First-principles data

When the neutral Cl vacancy (VCl) (site 1 of 3) in BaGdCl5 (barium gadolinium chloride) [C2/c, no. 15] (supercell size: 28 atoms, reference: pure elements) is calculated with DFT (PBEsol), the defect formation energy is 2.98 eV. When a Ta dopant on a W site (TaW) in triclinic CuO4W (substitution level 1/4) is calculated with GAM (remark: not the ground state; doubtful: the moment doesn't fit the electron count, so bands are partly filled on this k-mesh), the net spin moment of the cell is 1.935 μB and the largest spin moment on one atom is 0.532 μB. We ran r2SCAN meta-GGA on Rh2CoSe6 [C2/m] and found that its volume is 18.5 Å³/atom. We ran DFT (PBEsol) on AgGaO8SSe [Cm, no. 8] (remark: doubtful: the cell and its end members may not have kept one structure) and found that its energy of mixing from AgGaSe2O8 and AgGaS2O8 in the C2/m structure is 6.431 meV/atom. When a (110)-oriented film of MgIrZn intermetallic (thickness ~9 Å, Al replacing the outermost Mg atoms) is calculated with HISS+SOC, the density of states within about 0.2 eV of the Fermi level is 0.338 states/eV per atom. We ran HSE03 on the (11-20) facet of RbLi2AcBi2 intermetallic [P-3m1, no. 164] (film thickness 9.8 Å) and found that its calculated smallest direct gap is 0.924 eV. We ran HSE12s on the neutral Mo vacancy (VMo) (site 1 of 2) in TaW3Mo2N6 (tantalum tungsten molybdenum nitride) [Cm, no. 8] (cell size N_atoms = 36) and found that its density of states within about 0.4 eV of the Fermi level is 0.316 states/eV per atom. We ran BEEF-vdW on a neutral La vacancy in MgLa2Ni4Ge3 [P-4m2] (30-atom cell) and found that its density of states within about 0.4 eV of the Fermi level is 0.711 states/eV per atom. When the neutral Ag vacancy (VAg) (8-fold site) in SrAg4 intermetallic [I4/mmm, no. 139] (supercell of 25 atoms, under silver-rich conditions) is calculated with MS1 (remark: doubtful: it includes the strain energy of another functional's geometry), the defect formation energy is 0.47 eV. When a neutral Cu vacancy (site 1 of 4) in MgY3Cu8 [Cm] (36-atom cell) is calculated with DFT (PBEsol), the density of states within about 0.4 eV of the Fermi level is 0.621 states/eV per atom. When PtNi3Al4 intermetallic [I4/mmm, no. 139] is calculated with DFT-LDA, the density of states within about 0.4 eV of the Fermi level is 0.416 states/eV per atom. When BaAl3GaO7 (barium aluminum gallium oxide) [P6_3, no. 173] is calculated with HSE06 hybrid DFT, the density is 4.665 g/cm³, the mean distance to the nearest neighbour is 1.880 Å, the lattice constant a is 4.954 Å, the lattice constant c is 13.40 Å, the mean distance from Ga to its 4 nearest neighbours is 1.974 Å and the mean distance from Al to its 4 nearest neighbours is 1.818 Å.